Calculations on the reaction Ru(MeCp)2(g) + 5 chd(g) → Ru(s) + 5 C6H6(g) + 6 C2H4(g) (chd: 1,3-cyclohexadiene) with optB88-vdW//rev-vdW-DF2 (remark: this method missed its lab check, putting depositions too far uphill) yield an electronic energy of reaction of -0.11 eV, a ΔG at 200 °C with each gas at 1 bar of -4.18 eV, a ΔG at 300 °C with each gas at 1 bar of -4.95 eV and a ΔG at 400 °C with each gas at 1 bar of -5.71 eV.